[r2SCAN0] trigonal ordered Cd0.5Zn0.5Te in P3m1, -0.5% biaxial strain in the (0001) plane: calculated bandgap energy = 2.49 eV
[r2SCAN+D3(BJ)] CuAu-ordered Ga2AsSb in P-4m2: calculated bandgap energy = 0.31 eV; vs experiment: GaAs0.5Sb0.5 (alloy, F-43m): band gap = 0.81 eV
[r2SCAN] orthorhombic CuRuRhNiAl4 in Pmm2, +0.75% shear strain between [100] and [010]: calculated bandgap energy = 0.00 eV
[PBE] trigonal MoSeTe in P-3m1: calculated bandgap energy = 0.33 eV